DFT results

compound & space group & method & remark & result \\
\hline
Zn$_{2}$SeCl$_{2}$ & P$\bar{3}$m1 & SevenNet-0+D3(BJ) (machine-learned potential) & - & lowest optical phonon at the zone centre (negative if imaginary) 56.03 cm⁻¹ \\
Zn$_{5}$Cd$_{2}$STe$_{6}$ & R3m & rev-vdW-DF2 & doubtful: it includes the strain energy of another functional's geometry & energy of formation -0.4 eV per atom \\